Calculated properties

- a Ga vacancy near the interface of Al2O3 on As-terminated In0.5Ga0.5As(001), 2.4 Å into the In0.5Ga0.5As from interface 2, the lower As-terminated (001) face of In0.5Ga0.5As against Al2O3, at a site bonded to 4 As: HSE06 (remark: one site in one model; one charge is only metastable; the defect moves or rebonds away from this site; not converged with the cell's size; this method missed its lab check) energy of the +3/+2 transition level relative to the valence-band edge of In0.5Ga0.5As 0.60 eV, E_c − E(+3/+2), In0.5Ga0.5As -0.08 eV, (+3/+2) charge transition level above the a-Al2O3 VBM 4.18 eV, energy from the +3/+2 transition level up to the amorphous Al2O3 CBM 1.26 eV, energy of the +3/+1 transition level relative to the valence-band edge of In0.5Ga0.5As -0.07 eV, E_c − E(+3/+1), In0.5Ga0.5As 0.59 eV